MACE-MPA-0 (machine-learned potential) predicts that Sc₂SbBi in No. 194 has an elastic tensor component C44 of 52.88 GPa and a Poisson's ratio from the Hill-averaged bulk and shear moduli of 0.263.
MEAM (force field) gives V7Co6 in R-3m an elastic tensor component C44 of 58.24 GPa, a Poisson's ratio from the Hill-averaged bulk and shear moduli of 0.318, a v_L (polycrystal) of 5.937 km/s, a speed of sound (shear waves, polycrystal) of 3.065 km/s and a Debye temperature from elastic wave velocities of 443.1 K.
r²SCAN predicts that Mn4CoTe6 in R-3 (remark: doubtful) has an elastic tensor component C44 of 19.75 GPa, a highest zone-center phonon frequency of the computed cell of 177.5 cm⁻¹, a Poisson's ratio from the Hill-averaged bulk and shear moduli of 0.332, a v_L (polycrystal) of 3.527 km/s, a speed of sound (shear waves, polycrystal) of 1.768 km/s and a Debye temperature from elastic wave velocities of 202.6 K.
PET-OMat-S (machine-learned potential) gives Y₃Ir₂AgIn₃ in No. 189 an elastic tensor component C44 of 47.70 GPa, a Poisson's ratio from the Hill-averaged bulk and shear moduli of 0.344, a v_L (polycrystal) of 3.773 km/s, a speed of sound (shear waves, polycrystal) of 1.840 km/s and a Debye temperature from elastic wave velocities of 219.3 K.
PET-OMat-S (machine-learned potential) gives Mg₂Pd₃Zn in No. 123 an elastic tensor component C44 of 65.50 GPa, a Poisson's ratio from the Hill-averaged bulk and shear moduli of 0.328, a v_L (polycrystal) of 4.570 km/s, a speed of sound (shear waves, polycrystal) of 2.311 km/s and a Debye temperature from elastic wave velocities of 308.7 K.
MACE-MPA-0 (machine-learned potential) gives Zr5AgIn4 in P4/mmm an elastic tensor component C44 of 71.96 GPa, a Poisson's ratio from the Hill-averaged bulk and shear moduli of 0.306, a v_L (polycrystal) of 4.466 km/s, a speed of sound (shear waves, polycrystal) of 2.360 km/s and a Debye temperature from elastic wave velocities of 281.5 K.
PET-OMat-S (machine-learned potential) predicts that Sc₂Pd₃Sn₂ in No. 160 has an elastic tensor component C44 of 25.08 GPa, a Poisson's ratio from the Hill-averaged bulk and shear moduli of 0.407, a v_L (polycrystal) of 4.067 km/s, a speed of sound (shear waves, polycrystal) of 1.610 km/s and a Debye temperature from elastic wave velocities of 201.2 K.
PET-OMat-S (machine-learned potential) gives ordered In₀.₆Ga₀.₄Te in No. 139 an elastic tensor component C44 of 18.92 GPa, a Poisson's ratio from the Hill-averaged bulk and shear moduli of 0.302, a v_L (polycrystal) of 3.147 km/s, a speed of sound (shear waves, polycrystal) of 1.675 km/s and a Debye temperature from elastic wave velocities of 180.8 K.
MACE-MPA-0 (machine-learned potential) gives Mg₃TaPd₄ in No. 123 an elastic tensor component C44 of 68.70 GPa, a Poisson's ratio from the Hill-averaged bulk and shear moduli of 0.306, a v_L (polycrystal) of 4.540 km/s, a speed of sound (shear waves, polycrystal) of 2.402 km/s and a Debye temperature from elastic wave velocities of 315.8 K.
r²SCAN predicts that melilite-type Sr₂ZnGe₂OS₆ has an elastic tensor component C44 of 22.15 GPa, a Poisson's ratio from the Hill-averaged bulk and shear moduli of 0.280, a v_L (polycrystal) of 4.838 km/s, a speed of sound (shear waves, polycrystal) of 2.674 km/s and a Debye temperature from elastic wave velocities of 311.7 K.
PET-OMat-S (machine-learned potential) predicts that CsK₃Hf₄Te₈ in No. 160 has an elastic tensor component C44 of 18.85 GPa, a highest zone-center phonon frequency of the computed cell of 168.9 cm⁻¹, an alloy formation enthalpy from the R3m parent compounds KHfTe₂ and CsHfTe₂ of 7.253 meV per atom, a Poisson's ratio from the Hill-averaged bulk and shear moduli of 0.272, a v_L (polycrystal) of 2.951 km/s and a speed of sound (shear waves, polycrystal) of 1.651 km/s.
SevenNet-l3i5 (machine-learned potential) gives Mn₂Co₄Au₂N in No. 139 an elastic tensor component C44 of 49.28 GPa, a highest zone-center phonon frequency of the computed cell of 709.0 cm⁻¹, a Poisson's ratio from the Hill-averaged bulk and shear moduli of 0.392, a v_L (polycrystal) of 4.024 km/s, a speed of sound (shear waves, polycrystal) of 1.694 km/s and a Debye temperature from elastic wave velocities of 245.9 K.
GGA-PBEsol predicts that TaW₄Mo₅ in No. 123 has an elastic tensor component C44 of 120.9 GPa, a Poisson's ratio from the Hill-averaged bulk and shear moduli of 0.297, a v_L (polycrystal) of 5.654 km/s, a speed of sound (shear waves, polycrystal) of 3.040 km/s and a Debye temperature from elastic wave velocities of 403.8 K.
MACE-MPA-0 (machine-learned potential) predicts that MgLu2TiO6 in R-3 has an elastic tensor component C44 of 62.68 GPa, a Poisson's ratio from the Hill-averaged bulk and shear moduli of 0.262, a v_L (polycrystal) of 5.510 km/s, a speed of sound (shear waves, polycrystal) of 3.131 km/s and a Debye temperature from elastic wave velocities of 454.9 K.
SevenNet-0 (machine-learned potential) gives Ti₄VGa₅ in No. 123 an elastic tensor component C44 of 59.66 GPa, a Poisson's ratio from the Hill-averaged bulk and shear moduli of 0.392, a v_L (polycrystal) of 5.269 km/s, a speed of sound (shear waves, polycrystal) of 2.225 km/s and a Debye temperature from elastic wave velocities of 301.5 K.
MACE-MPA-0 (machine-learned potential) predicts that Ta2RuNiSn2 in I-42d has an elastic tensor component C44 of 49.45 GPa, a Poisson's ratio from the Hill-averaged bulk and shear moduli of 0.361, a v_L (polycrystal) of 4.820 km/s, a speed of sound (shear waves, polycrystal) of 2.248 km/s and a Debye temperature from elastic wave velocities of 283.4 K.
SevenNet-0 (machine-learned potential) predicts that Cu3In2 in P-3m1 has an elastic tensor component C44 of 18.69 GPa, a Poisson's ratio from the Hill-averaged bulk and shear moduli of 0.425, a v_L (polycrystal) of 3.526 km/s, a speed of sound (shear waves, polycrystal) of 1.273 km/s and a Debye temperature from elastic wave velocities of 167.0 K.
MACE-MPA-0 (machine-learned potential) gives MoWRu₆Ge₈ in No. 146 an elastic tensor component C44 of 74.15 GPa, a highest zone-center phonon frequency of the computed cell of 266.2 cm⁻¹, an alloy formation enthalpy from the R3 parent compounds WRu₃Ge₄ and MoRu₃Ge₄ of -1.449 meV per atom, a Poisson's ratio from the Hill-averaged bulk and shear moduli of 0.291, a v_L (polycrystal) of 5.266 km/s and a speed of sound (shear waves, polycrystal) of 2.859 km/s.
PET-OMat-S (machine-learned potential) gives CaPt₃P in No. 107 an elastic tensor component C44 of 47.12 GPa, a Poisson's ratio from the Hill-averaged bulk and shear moduli of 0.337, a v_L (polycrystal) of 4.098 km/s, a speed of sound (shear waves, polycrystal) of 2.033 km/s and a Debye temperature from elastic wave velocities of 260.2 K.
PET-OMat-S (machine-learned potential) gives Lu₄HfN₄ in No. 87 an elastic tensor component C44 of 106.8 GPa, a highest zone-center phonon frequency of the computed cell of 514.5 cm⁻¹, a Poisson's ratio from the Hill-averaged bulk and shear moduli of 0.203, a v_L (polycrystal) of 4.951 km/s, a speed of sound (shear waves, polycrystal) of 3.023 km/s and a Debye temperature from elastic wave velocities of 406.9 K.
MACE-MPA-0 (machine-learned potential) gives Pd₂Ni₂AgIn₅ in No. 156 an elastic tensor component C44 of 32.95 GPa, a Poisson's ratio from the Hill-averaged bulk and shear moduli of 0.324, a v_L (polycrystal) of 3.841 km/s, a speed of sound (shear waves, polycrystal) of 1.960 km/s and a Debye temperature from elastic wave velocities of 244.0 K.
PET-OMAD-S (machine-learned potential) gives CaY2Zn2 in P4/mbm an elastic tensor component C44 of 24.37 GPa, a Poisson's ratio from the Hill-averaged bulk and shear moduli of 0.349, a v_L (polycrystal) of 3.785 km/s, a speed of sound (shear waves, polycrystal) of 1.821 km/s and a Debye temperature from elastic wave velocities of 208.9 K.
MACE-MPA-0 (machine-learned potential) gives Sr2ScO3Cl in P4/nmm an elastic tensor component C44 of 32.83 GPa, a Poisson's ratio from the Hill-averaged bulk and shear moduli of 0.262, a v_L (polycrystal) of 5.504 km/s, a speed of sound (shear waves, polycrystal) of 3.126 km/s and a Debye temperature from elastic wave velocities of 400.4 K.
GGA-PBEsol gives stannite Zn2CuGaSe4 in I-42m an elastic tensor component C44 of 40.27 GPa, a Poisson's ratio from the Hill-averaged bulk and shear moduli of 0.312, a v_L (polycrystal) of 4.442 km/s, a speed of sound (shear waves, polycrystal) of 2.321 km/s and a Debye temperature from elastic wave velocities of 275.9 K.